Calculated properties

a-InGaZnO₄ (cooling rate 270 K/ps), In atom (with a share of the trapped electrons; neighbours O at 2.07, 2.30 and 2.56 Å; H at 2.07 Å; nearest metal In at 2.84 Å; 1.93 Å from the defect) at an O vacancy holding one H (charge -1; as H on metal; the missing O was bonded to 2 In and 1 Zn; nearest metals In at 1.9 Å, In at 2.0 Å, In at 2.6 Å, Ga at 3.2 Å and Ga at 3.3 Å) / r2SCAN (remark: such values missed their lab check, which had only other elements; a learned potential made the glass; metals trap two of the electrons, and in HSE06 such forms are almost never as stable as charge +1; includes a lasting rearrangement of the glass) / quadrupole coupling C_Q of ¹¹⁵In -477 MHz / field-gradient asymmetry η 0.17